DFT results

When LiPTeO5 [P-1] is calculated with r2SCAN with spin–orbit coupling, the hole-band spin splitting is 0.00 meV, the valence-band spin-splitting coefficient α is 0.00 eV Å, the conduction band spin-splitting energy is 0.00 meV and the conduction-band spin-splitting constant α is 0.00 eV Å. We ran r2SCAN with spin–orbit coupling on LiBiI4 [P2/m] and found that its hole-band spin splitting is 0.00 meV, its valence-band spin-splitting coefficient α is 0.00 eV Å, its conduction band spin-splitting energy is 0.00 meV and its conduction-band spin-splitting constant α is 0.00 eV Å. When K2SrCeTe4 [P2/m] is calculated with r2SCAN with spin–orbit coupling, the hole-band spin splitting is 0.00 meV, the valence-band spin-splitting coefficient α is 0.00 eV Å, the conduction band spin-splitting energy is 0.00 meV and the conduction-band spin-splitting constant α is 0.00 eV Å. We ran r2SCAN with spin–orbit coupling on FrRb2Br3 [P-3m1] and found that its hole-band spin splitting is 0.00 meV, its valence-band spin-splitting coefficient α is 0.00 eV Å, its conduction band spin-splitting energy is 0.00 meV and its conduction-band spin-splitting constant α is 0.00 eV Å. We ran r2SCAN with spin–orbit coupling on KHTeOF4 [P21] and found that its hole-band spin splitting is 5 meV, its valence-band spin-splitting coefficient α is 0.06 eV Å, its conduction band spin-splitting energy is 27 meV and its conduction-band spin-splitting constant α is 0.13 eV Å. We ran r2SCAN with spin–orbit coupling on Ra3ZnGe2O8 [P-3m1] and found that its hole-band spin splitting is 0.00 meV, its valence-band spin-splitting coefficient α is 0.00 eV Å, its conduction band spin-splitting energy is 0.00 meV and its conduction-band spin-splitting constant α is 0.00 eV Å. We ran r2SCAN with spin–orbit coupling on Ca10Al3Ti4Ta3Si10O50 [P-1] and found that its hole-band spin splitting is 0.00 meV, its valence-band spin-splitting coefficient α is 0.00 eV Å, its conduction band spin-splitting energy is 0.00 meV and its conduction-band spin-splitting constant α is 0.00 eV Å. When LiTlPtO4 [Imma] is calculated with r2SCAN with spin–orbit coupling, the hole-band spin splitting is 0.00 meV, the valence-band spin-splitting coefficient α is 0.00 eV Å, the conduction band spin-splitting energy is 0.00 meV and the conduction-band spin-splitting constant α is 0.00 eV Å.